Computed values

Formula; Space group; Case; Theory; Lowest optical phonon at the zone centre (negative if imaginary) [cm⁻¹]
NbMo2CrN4; P2/m; -; MACE-MPA-0 (machine-learned potential); -61.91
SnO; -; ultrathin sheet, biaxial in-plane strain ε = +1%; PBEsol; 104.4